DFT results

* monoclinic SrTiF5 (C2/c), Zr-for-Ti substitution (Zr_{Ti}), 1 in every 4 substituted: vdW-DF-cx net spin magnetization integrated over the cell 4 μB, maximum local spin moment 1.295 μB
* Mg3BN3 (P4/mmm), neutral B interstitial, 56-atom cell: r²SCAN net spin magnetization integrated over the cell 1 μB, maximum local spin moment 0.065 μB
* tetragonal barium peroxide, Hf-for-Ba substitution (Hf_{Ba}), 1 in every 16 substituted: GGA-PBEsol (remark: doubtful: the cells may differ in a second way, such as a distortion that only some of them made, so their differences needn't come from the stated change) net spin magnetization integrated over the cell 2 μB, maximum local spin moment 0.559 μB
* monoclinic CdZn2Te3 (Cc), Tl-for-Cd substitution (Tl_{Cd}), 1 in every 6 substituted: DFT-LDA (remark: doubtful) net spin magnetization integrated over the cell 0.001 μB, maximum local spin moment 0.000 μB
* orthorhombic gallium tantalate (Pnc2), neutral antisite Ga on the Ta sublattice (Ga_{Ta}), 24-atom supercell: r²SCAN net spin magnetization integrated over the cell 2 μB, maximum local spin moment 0.711 μB
* monoclinic calcium metavanadate (C2/c), Ti-for-vanadium substitution (Ti_{V}), 1 in every 8 substituted: r2SCAN+rVV10 net spin magnetization integrated over the cell 1 μB, maximum local spin moment 0.789 μB
* triclinic HSbS2 (P-1), neutral H monovacancy (V_{H}), 32-atom supercell: TASK net spin magnetization integrated over the cell 1.006 μB, maximum local spin moment 0.159 μB
* orthorhombic TiGe3O8 (Pmmm), Sb-for-Ge substitution (Sb_{Ge}) (site 2 of 3), 1 in every 9 substituted: r²SCAN (remark: doubtful) net spin magnetization integrated over the cell 0.000 μB, maximum local spin moment 0.000 μB
* rutile GeO2 (P42/mnm), B substituting for Ge, 25% B: mTASK net spin magnetization integrated over the cell 1 μB, maximum local spin moment 0.351 μB
* In6AlP2As5 (Cm), neutral In-on-P antisite (next to 4 In), 42-atom cell: GGA-PBEsol (remark: doubtful: the moment doesn't fit the electron count, so bands are partly filled on this k-mesh) net spin magnetization integrated over the cell 0.781 μB, maximum local spin moment 0.089 μB
* CsSbF4 (C2), O substituting for F (1-fold site), 1 in 16: r2SCAN+D3(BJ) net spin magnetization integrated over the cell 1 μB, maximum local spin moment 0.185 μB
* triclinic Ba2Mg2Sb3 (P-1), neutral H interstitial (H_{i}), 28-atom supercell: r2SCAN+D4 net spin magnetization integrated over the cell 1 μB, maximum local spin moment 0.181 μB